First-principles data

1. CoZnS2 [P-4m2]: PBEsol E_form -0.48 eV per atom
2. Zn2Sn2Sb3As [C2]: HSE06 calculated smallest direct band-gap energy Eg,dir 0.46 eV
3. ThMg4As4 [R-3m], (0001) surface: r2SCAN+rVV10 surface energy per unit area 0.82 J m⁻²
4. MoNb3O8 [Cm]: r2SCAN+U with the gap of HSE06, with independent particles imaginary part of the film's refractive index at 248 nm 0.18, optical constant n of the film at a wavelength of 248 nm 2.30
5. (001)-oriented Al2Zn4Te5 surface [I41/amd]: r2SCAN+rVV10 surface energy per unit area 0.51 J m⁻²
6. Ca7Si2Bi2 [R-3m], temperature: 900, bands: hse06, carriers: holes, doping: 19: perturbation theory (r2SCAN) ε∞ (AMSET input) 9.0
7. TiSr2SiN4 [Pca21]: r²SCAN volume per atom 14.4 Å³/atom
8. Ge2As3P [Cm], (11-2) surface: r²SCAN surface energy per unit area 0.47 J m⁻²
9. (11-1)-oriented Al2GaZn4Au3Li10As10 surface [C2]: r²SCAN surface energy per unit area 0.53 J m⁻²
10. SnHf3N [Cmcm], spin-orbit: if heavy: the bands' velocities (r2SCAN, with PBEsol's spin-orbit correction) r2SCAN plasma energy including any spin-orbit correction 3.16 eV
11. chalcopyrite CdSiAs2 [I-42d]: r²SCAN mass per unit volume 5.04 g/cm3, cohesion energy 3.07 eV per atom [experiment: density = 5.12 g/cm³ (chalcopyrite, 298 K, X-ray)]
12. Rh2SrO4 [Pnma]: r²SCAN volume per atom 11.5 Å³/atom